Simulation summary

- Li2ZnF4 (space group No. 148): r²SCAN bulk modulus K 39 GPa